Calculated properties

FeCo₇ (#123)
functional: r²SCAN
Fe magnetic moment: 2.93 μ_B